DFT results

intermetallic YNi2Mg3 (P6/mmm) by r2SCAN meta-GGA -> calculated bandgap 0.00 eV
AlAu3O6 (aluminum gold oxide) (C2/m), ε_[010] = -0.5%, uniaxial by HLE17 -> calculated minimum direct energy gap 1.196 eV
intermetallic TiPt2Al (P4/mmm), (001) biaxial strain, ε = -2% by PET-MAD-S 1.6 (machine-learned potential) (remark: without LO-TO splitting) -> top zone-centre optical mode 344 cm^-1
AgCuAl2Se4 (silver copper aluminum selenide) (Amm2) by r2SCAN+D4 -> cell volume per atom 22.8 Å³ per atom
ZnSnO3 (zinc metastannate) (I4/mcm) by AM05 -> formation energy -1.24 eV/atom
Nb3PtO8 (Cm) by SevenNet-0 (machine-learned potential) -> lowest Γ-point phonon frequency excluding acoustic modes (imaginary reported as negative) -80.16 cm^-1
Cr2TiW2N5 (chromium titanium tungsten nitride) (P-6m2), P-6m2 chemical order, 0% hetero-pairs by DFT (PBEsol) -> DOS near E_F (about ±0.4 eV) 0.686 states/eV per atom, E_rel (reference: P3m1 ordering, 10% unlike pairs) 5.992 meV atom⁻¹
MoO3 (P-421m) by DFT (PBEsol) -> median energy of optical excitations 4.504 eV
SeSn3Te2 (C2/c), (001) biaxial strain, ε = -1.6% by r2SCAN meta-GGA -> total energy per atom referenced to zero strain 3.262 meV atom⁻¹, half-trace of the in-plane stress tensor (compression negative) -1.016 GPa
Cs2NaZnF6 (Fm-3m), +0.5% biaxial strain in the (111) plane by r2SCAN+SOC -> cell volume per atom 16.6 Å³ per atom
Cs2KMoBr6 (cesium potassium molybdenum bromide) (Fm-3m) by DD-r2SCANH -> net spin moment 0.30 μB/atom
intermetallic MnCo2Pb (Fm-3m) by PBEsol+DMFT -> calculated bandgap 0.00 eV
MoNbS4 (molybdenum niobium sulfide) (P-6m2) by rev-vdW-DF2 -> cell volume per atom 18.5 Å³ per atom
AgAlGe2La (I-4m2) by DFT (PBEsol) (remark: without LO-TO splitting) -> top zone-centre optical mode 251 cm^-1
intermetallic Ir5Ni3 (I-4m2) by MACE-MPA-0 (machine-learned potential) -> stiffness matrix element C44 156.5 GPa, Poisson's ratio (Voigt–Reuss–Hill average) 0.313, isotropic aggregate V_P 5.273 km s⁻¹, polycrystalline shear wave velocity 2.752 km s⁻¹, Debye characteristic temperature from elastic data 386.5 K
CdCuZn2O4 (cadmium copper zinc oxide) (P2/m) by PET-MAD-S 1.6 (machine-learned potential) -> cell volume per atom 10.6 Å³ per atom
Cs2F5ORbV (I4mm) by PET-OMat-S (machine-learned potential) -> lowest Γ-point phonon frequency excluding acoustic modes (imaginary reported as negative) 19.56 cm^-1
Cu2ZnO4 (I41/a), +2.4% biaxial strain in the (001) plane by AM05 -> calculated bandgap 0.52 eV
HgCdSTe (R3m), -1% biaxial strain in the (0001) plane by DFT-LDA -> calculated bandgap 0.00 eV
AlAs2Ga2P (Imm2), -3% biaxial strain parallel to (010), zero out-of-plane strain by DFT-LDA -> calculated minimum direct energy gap 1.151 eV
Cd6S2SeTe3 (P3m1), (10-10) biaxial strain, ε = -1.6% by Stillinger-Weber (force field) -> total energy per atom referenced to zero strain 4.489 meV atom⁻¹, half-trace of the in-plane stress tensor (compression negative) -1.525 GPa
KIrS2 (potassium iridium sulfide) (R-3m) by DFT (PBEsol) (remark: without LO-TO splitting) -> top zone-centre optical mode 344 cm^-1
intermetallic Co2Cu3Fe3 (Pm) by PET-OMat-S (machine-learned potential) -> lowest Γ-point phonon frequency excluding acoustic modes (imaginary reported as negative) 118.2 cm^-1
ErTiSi (P4/nmm), +1.6% biaxial strain in the (110) plane by DFT (PBEsol) -> cell volume per atom 20.4 Å³ per atom